Calculated properties

| formula | space group | case | theory | remark | result |
|---|---|---|---|---|---|
| amorphous SiO2 surface bearing 4.1 OH groups per nm² | - | reaction O-H* + HfCpCl3 → O-HfCl3* + CpH (HfCpCl3 = trichloro(cyclopentadienyl)hafnium) at a full inhibitor layer of (dimethylamino)trimethylsilane (bound by SiMe3(NMe2) + H* → SiC3H9* + C2H7N; 2.8 per nm²), less one molecule per cell,, surface cell area 1.45 nm² | ωB97M-V//r2SCAN+rVV10 | not checked against measurements; one patch of a glass that a learned potential made; the slab has a lower form | transition-state level, with the zero of energy at the separated reactants 0.79 eV; activation barrier from the adsorbed state 1.64 eV; ΔETS, inhibited minus uninhibited surface, each at its best site 0.68 eV; adsorbed-product state energy with respect to the isolated reactants -0.51 eV; overall energy change of reaction from isolated reactants to isolated products 0.05 eV |
| gaseous RuCpCl(CO)2⁻ | - | doublet, anion of: dicarbonylchloro(cyclopentadienyl)ruthenium | ωB97X-D3(BJ) | - | Hirshfeld Nα − Nβ for the Cl atom 0.16; Hirshfeld spin density on each carbonyl ligand 0.01 |
| uncovered (110) face of molybdenum | - | C atom (bonded to H, 2 C and Ru; one of 4 alike) of intact adsorbed (benzene)(1,3-cyclohexadiene)ruthenium, θ = 0.89 nm⁻² | r2SCAN ΔSCF on r2SCAN+rVV10 geometries | not checked against measurements; partly dissociated, with a bond stretched by over 18% | core-level C 1s binding-energy shift (relative to C bonded to H, 2 C and Ru in gaseous Ru(C6H6)(chd), 1.43, 1.52 and 2.16 Å from its heavy neighbours, after adding the adsorbate-free surface's work function) -0.03 eV; initial-state part of the C 1s shift (relative to C bonded to H, 2 C and Ru in gaseous Ru(C6H6)(chd), 1.43, 1.52 and 2.16 Å from its heavy neighbours, after adding the adsorbate-free surface's work function) 2.17 eV; final-state (screening) part of the C 1s shift (relative to C bonded to H, 2 C and Ru in gaseous Ru(C6H6)(chd), 1.43, 1.52 and 2.16 Å from its heavy neighbours, after adding the adsorbate-free surface's work function) -2.20 eV |
| ZnInGaO4 (indium gallium zinc oxide) | R3m | P_O defect, orientationally averaged, ordered configuration, Ga3Zn1-coordinated O site, defect charge -1, scattering by free carriers not included | r2SCAN + T-matrix and Boltzmann transport | this method missed its lab check on dopants that give free carriers; the defect's scattering is probably a little low; the real, disordered material conducts heat much less well | lattice heat conductivity for 1 × 10¹⁷ defects per cubic centimetre at 300 K 24.7 W/mK; lattice component of the thermal conductivity at 300 K with 1 × 10¹⁸ defects per cm³ 24.5 W/mK; phononic thermal conductivity at 300 K with 1 × 10¹⁹ defects per cubic centimetre 22.9 W/mK; lattice thermal conductivity κL (300 K, 1e20 defects/cm³) 17.1 W/mK; κ_lat(300 K) at a defect concentration of 1×10²¹ cm⁻³ 9.08 W/mK |
| amorphous TiO2 with 4.1 OH per nm², carrying the product of O-H* + MoOF4 → O-MoOF3* + HF | - | reaction MoOF3* + H2 → MoHF3(OH)*, 1.46 nm² cell, gas at 10 Pa | transition-state theory on r2SCAN+rVV10 | not checked against measurements; one patch of a glass that a learned potential made; the product can fall back, so it assumes a further step that takes 1 s; the reference surface relaxed to a lower form; with estimated vibrations | log10(r_net / s⁻¹) per site at 150 °C, competing reactions neglected -21.5; log10(r_net / s⁻¹) per site at 250 °C, competing reactions neglected -19.6; log10(r_net / s⁻¹) per site at 350 °C, competing reactions neglected -18.4; log10(r_net / s⁻¹) per site at 450 °C, competing reactions neglected -17.5 |
| gas-phase reaction BCl → B + Cl | - | - | PBE0-D3(BJ) | - | d(B-Cl) to the leaving ligand in the reactant 1.717 Å; total Wiberg-Mayer bond index to the leaving ligand 1.60; relaxed force constant of the breaking bond 348 N/m; net charge on the dissociating ligand in the undissociated reactant from Bader analysis -0.76 e; electronic dissociation energy with fragments kept at their geometries in the reactant 515 kJ/mol |
| a free-standing (110) film of 8 cation layers cut from monoclinic (P21/c) ZrO2 | - | at +1.5% biaxial strain, bare | one-shot HSE06 on r2SCAN+rVV10 orbitals and geometries | not checked against measurements | surface energy σ (mean of both faces, relative to the equally strained crystal) 1.3 J/m2; ΔE vs. unstrained bulk m-phase (P21/c) 427.0 meV per cation; bulk energy change from the unstrained monoclinic (P21/c) phase to the parent crystal at the slab's strain 13.9 meV per cation |
| a-MoO3 with 4.1 OH/nm² (Mo native oxide model) | - | reaction SiMe2(NMe2)2 → SiC6H18N2(H)* (in which the surface's O-H bond parts, with what it took from the surface in brackets; SiMe2(NMe2)2 = bis(dimethylamino)dimethylsilane), 1.46 nm² surface unit cell, gas-phase pressure of 10 Pa | transition-state theory on optB88-vdW//r2SCAN+rVV10 | r2SCAN+rVV10 missed its lab check on sticking probabilities; an electron probably moves on adsorption; no saddle was found; one patch of a glass that a learned potential made; the adsorbed molecule is an ion; the product can fall back, so it assumes a further step that takes 1 s | log10(r_net / s⁻¹) per site at 150 °C, competing reactions neglected 4.3; log10(r_net / s⁻¹) per site at 250 °C, competing reactions neglected 1.3; log10(r_net / s⁻¹) per site at 350 °C, competing reactions neglected -1.2; log10(r_net / s⁻¹) per site at 450 °C, competing reactions neglected -3.1 |
| thermal ALD of Al3Ti on Al-terminated Al3Ti(110) from TiCl4, then AlI3, then H2 | - | doses: 10 Pa for 2 s then 100 Pa for 10 s then 100 Pa for 10 s, with 5 s purges | a mean-field microkinetic model on rev-vdW-DF2 (worse than guessing on published processes) | this model missed its lab check; etching; that may be false, as this functional puts deposition too far uphill; the amount may depend on the film's assumed reach | net Al deposition per ALD cycle at 300 °C -4.3 atoms/nm²; net Ti deposition per ALD cycle at 300 °C -1.4 atoms/nm²; net Al deposition per ALD cycle at 400 °C -11 atoms/nm²; net Ti deposition per ALD cycle at 400 °C -3.8 atoms/nm² |
| Zn-doped anatase TiO2 with 1 Zn substituting for Ti and 1 oxygen vacancy per 16 formula units | - | lowest arrangement found, stress-free, space group Pm, the ideal anatase cell's axes a ≤ b, single domain at 0 K and fixed strain | DFT (LDA) | the same calculation in r2SCAN+rVV10 missed its lab check; the cell is polar, so this may be a frozen ferroelectric's response | effective dielectric constant along the b axis over a ±1 MV/cm field range 48.5; induced polarization ΔPb at 1 MV/cm (E ∥ b, polarity with the weaker response) 4.18 μC/cm2; stored energy density U under an electric field of 1 MV/cm in the less polarizable sense along b 2.07 J/cm³; P_ind along b at 1 MV/cm (softer field polarity) 4.23 μC/cm2; charged energy density for a b-axis field of 1 MV/cm with the dielectrically softer polarity 2.11 J/cm³ |
| gas-phase dissociative electron attachment e⁻ + PMe2(NEt2) → PMe2⁻ + NEt2 | - | - | ωB97M-V//ωB97X-D3(BJ) | not checked against measurements | 0 K thermochemical threshold energy 2.35 eV |
| single carbon atom substituted into the ruthenium lattice 0.7 Å beneath the (10-10) face | - | C does not stay on-site when relaxed | rev-vdW-DF2 | this method missed its lab check on pure metals | ΔE for host + CH4(g) → host with C in place of one Ru + 2 H2(g) + Ru(s) 2.88 eV; E_seg (vs. equivalent site 4.6 Å deep, negative when this site is preferred) -1.68 eV |